Task: estimate the ωB97X-D3(BJ) result for gaseous Ir(hfac)(C2H4)2⁻ (doublet, anion of: bis(ethylene)(hexafluoroacetylacetonato)iridium).
Answer: centre-to-ligand Ir–O distance 2.034 angstrom, centre-to-ligand Ir–C distance 2.085 angstrom, C2H4-Ir-C2H4 angle 97 degrees, smallest C2H4-Ir-O angle 85 degrees, largest C2H4-Ir-O angle 178 degrees and angle between two Ir–O bonds 93 °

Q: What does ωB97X-D3(BJ) give for the gas-phase silylation Ir(acac)(CO)2 + SiHCl3 → Ir(SiCl3)(CO)2 + Hacac (Hacac: acetylacetone (enol), acac: acetylacetonate)?
A: The d(Ir-O) for the reacting bond of reactant 1 is 2.04 angstrom, the Ir–O Mayer bond order in the first reactant (reacting bond) is 0.94, the Hirshfeld charge of Ir in the first reactant is 0.09 e, the length of the reacting H–Si bond in the second reactant is 1.47 angstrom and the Mayer bond order in reactant 2 of the H–Si bond involved in the reaction is 0.94.

Task: estimate the ωB97X-D3(BJ) result for the transition state of the gas-phase ligand exchange Ir(acac)(CO)2 + Al(CH3)2Cl → IrCl(CO)2 + Al(acac)(CH3)2 (singlet path, step 2 of 2; acac: acetylacetonate).
Answer: r(Ir–O) of the scissile bond 2.08 angstrom, Mayer bond order (MBO) of the Ir–O bond cleaved during the reaction 0.34, r(Al–Cl) of the scissile bond 2.42 angstrom, Mayer bond order (MBO) of the Al–Cl bond cleaved during the reaction 0.52, Ir-Cl bond distance (bond that forms during the reaction) 2.36 angstrom and Mayer bond order of the Ir–Cl bond formed in the reaction 0.54

Task: estimate the ωB97X-D3(BJ) result for gaseous Ir(acac)(CO)2 (name: (acetylacetonato)dicarbonyliridium).
Answer: centre-to-ligand Ir–O distance 2.041 angstrom, centre-to-ligand Ir–C distance 1.847 angstrom, angle between two Ir–C bonds 90 °, smallest angle subtended at iridium by its carbon and oxygen neighbours 91 °, maximum C–Ir–O valence angle 179 ° and angle between two Ir–O bonds 88 °

Task: estimate the ωB97X-D3(BJ) result for gaseous Ir(OH)2⁻ (triplet, anion of: dihydroxoiridium).
Answer: centre-to-ligand Ir–O distance 1.937 angstrom and angle between two Ir–O bonds 177 °

Q: What does ωB97X-D3(BJ) give for gaseous IrOF2⁻ (triplet, anion of: difluorooxoiridium)?
A: The Ir–O distance is 1.717 angstrom, the centre-to-ligand Ir–F distance is 1.943 angstrom, the angle between two Ir–F bonds is 86 ° and the bond angle ∠(F–Ir–O) is 137 °.

Q: What does ωB97X-D3(BJ) give for gaseous IrOF3 (name: trifluorooxoiridium)?
A: The Ir–O distance is 1.631 angstrom, the shortest center-to-ligand Ir-F distance is 1.838 angstrom, the longest Ir–F distance from the central atom to a ligand is 1.870 angstrom, the minimum F-Ir-F angle is 82 °, the largest F–Ir–F bond angle is 152 ° and the smallest angle subtended at iridium by its fluorine and oxygen neighbours is 103 °.

Q: What does PBE0-D3(BJ) give for gaseous Ir(acac)(chd) (acac: acetylacetonato, chd: 1,3-cyclohexadiene)?
A: The Ir-O bond distance, center to ligand is 2.030 angstrom, the shortest Ir-C distance, centre to ligand is 2.069 angstrom, the longest center-to-ligand Ir-C distance is 2.103 angstrom, the intrinsic atomic orbital (IAO) charge of the central Ir atom is 0.69 e and the Bader charge of the central Ir atom is 0.77 e.

Task: estimate the ωB97X-D3(BJ) result for the protolytic elimination of HF from IrF6 + HCOOH to form Ir(HCOO)F5 in the gas phase.
Answer: Ir-O distance (new bond, first product) 2.03 angstrom, Mayer bond order of the first product's new iridium–oxygen bond 0.60, Hirshfeld charge of Ir in the first product 0.71 e, new H–F bond length in the second product 0.93 angstrom and MBO of the newly formed H–F bond in product 2 0.97

Task: estimate the ωB97X-D3(BJ) result for the transition state of the gas-phase ligand exchange Ir(acac)(cod) + Si2H6 → IrH(cod) + CH3C(O)CHC(CH3)OSiH2SiH3 (singlet path, step 2 of 2; acac: acetylacetonate, cod: 1,5-cyclooctadiene).
Answer: r(Ir–O) of the scissile bond 2.18 angstrom, Mayer bond order (MBO) of the Ir–O bond cleaved during the reaction 0.41, r(Si–H) of the scissile bond 2.78 angstrom, Mayer bond order (MBO) of the Si–H bond cleaved during the reaction 0.00, Ir-H bond distance (bond that forms during the reaction) 1.62 angstrom and Mayer bond order of the Ir–H bond formed in the reaction 0.89

Q: What does ωB97X-D3(BJ) give for gaseous Ir(O)H⁺ (quartet, cation of: hydridooxoiridium)?
A: The Ir–O distance is 1.699 angstrom, the Ir–H distance is 1.550 angstrom and the bond angle ∠(H–Ir–O) is 94 °.

Task: estimate the ωB97X-D3(BJ) result for gaseous Ir(dmae)2⁺ (singlet, cation of: bis(2-dimethylaminoethoxo)iridium).
Answer: centre-to-ligand Ir–O distance 1.852 angstrom, centre-to-ligand Ir–N distance 2.094 angstrom, angle between two Ir–N bonds 177 °, smallest angle subtended at iridium by its nitrogen and oxygen neighbours 85 °, maximum N–Ir–O valence angle 94 ° and angle between two Ir–O bonds 161 °